Calculated properties

BiCm3O3 (space group C2/m) by r2SCAN => total moment μ$_{tot}$ 0.00 μB per formula unit
Ag$_{2}$PbAuBr$_{8}$ (space group P2/m) by r2SCAN+rVV10 => Ag 4d PDOS at E$_{F}$ (states/eV/Ag atom) 0.42, Pb 6s PDOS at E$_{F}$ (states/eV/Pb atom) 0.025, Pb 6p PDOS at E$_{F}$ (states/eV/Pb atom) 0.064, Au 5d PDOS at E$_{F}$ (states/eV/Au atom) 0.74, Br 4p PDOS at E$_{F}$ (states/eV/Br atom) 0.47
Sr$_{12}$Zn$_{2}$Co$_{6}$O$_{25}$ (space group C2/m) by r2SCAN+U => CBM effective mass 2.60 m₀
Fe$_{2}$NiIr (space group I4/mmm) by r2SCAN => maximum local spin magnetic moment μ$_{spin}$ within a sphere 3.14 Bohr magnetons